Calculations on trigonal InYN$_{2}$ (space group P3m1, #156) with PET-MAD-S 1.6+D3(BJ) (machine-learned potential) yield a shear modulus (Hill average) of 97.25 GPa, a Young's modulus (Hill average) of 245.1 GPa, a highest zone-centre vibration of the computed cell of 599.3 cm⁻¹, an energy relative to the P-3m1 order of -14.44 meV/atom, a Poisson's ratio (Hill average) of 0.260 and a longitudinal speed of sound in a polycrystal of 6.465 km/s.
Calculations on rhombohedral GaGdO$_{3}$ (space group R3c, #161) with PBE+U yield a mean electron effective mass of 0.42 electron masses.